Computed values

When triclinic (PI4)(PO2I2) [P1, #1] is calculated with optB86b-vdW, the magnetic moment is 0.00 μB/atom.
When C11b Ti2Pd is calculated with DFT (PBE), the magnetic moment is 0.00 μB/atom.
We ran r2SCAN+rVV10 on Hg2PtI6 [P-1] and found that its magnetic moment is 0.00 μB/atom.
We ran r2SCAN+U on Cs4Mn3Br12 [Cmmm] and found that its magnetic moment is 0.00 μB/atom.
When tetragonal NaMn3O4 [I-4, #82] is calculated with r2SCAN+U, the magnetic moment is 0.00 μB/atom.
We ran DFT (r2SCAN) on orthorhombic LuPd2Al [Cmcm, #63] and found that its magnetic moment is 0.00 μB/atom.
When Rb2Ca9Se9 [P4/nmm] is calculated with DFT (r2SCAN), the magnetic moment is 0.00 μB/atom.
When cubic Ba4Fe3ZrO12 [Im-3, #204] is calculated with DFT (r2SCAN), the magnetic moment is 0.60 μB/atom.
When monoclinic K4Ba7Te8 [C2/m, #12] is calculated with r2SCAN+rVV10, the magnetic moment is 0.00 μB/atom.
When tetragonal Zn4AsPI2 [I-4, #82] is calculated with HSEsol, the magnetic moment is 0.00 μB/atom.
We ran r2SCAN+D4 on SbBO3 [Pc] and found that its magnetic moment is 0.00 μB/atom.
We ran r2SCAN+rVV10 on TaIn8S [P-3m1] and found that its magnetic moment is 0.00 μB/atom.